First-principles data

orthorhombic ordered RbMg0.5Zn0.5AuTe2 (C222)
functional: PBEsol+D3
remark: doubtful: it includes the strain energy of another functional's geometry
enthalpy of mixing ΔH_mix from the Cmme end members RbMgAuTe2 and RbZnAuTe2: -0.459 meV atom⁻¹